Calculated properties

Formula, Symmetry, Functional, Result
Zr6PdTe2, P-62m, r²SCAN, total DOS at the Fermi energy calculated with SOC 0.50 per eV per atom
Sr2AuAl7, P4mm, r²SCAN, total DOS at the Fermi energy calculated with SOC 0.25 per eV per atom
La3Pt2Ga4, C2/m, r²SCAN, total DOS at the Fermi energy calculated with SOC 0.65 per eV per atom
CoBi3, P21/c, r2SCAN+rVV10, total DOS at the Fermi energy calculated with SOC 0.52 per eV per atom
HfPdSb, Pnma, r²SCAN, total DOS at the Fermi energy calculated with SOC 0.34 per eV per atom
SrPtIn2, Cmcm, r²SCAN, total DOS at the Fermi energy calculated with SOC 0.40 per eV per atom
Cu3Au4Ga, Cmmm, r²SCAN, total DOS at the Fermi energy calculated with SOC 0.30 per eV per atom
TaW, P21/m, r²SCAN, total DOS at the Fermi energy calculated with SOC 0.77 per eV per atom; spin-orbit-corrected cohesive energy E_coh 7.62 eV/atom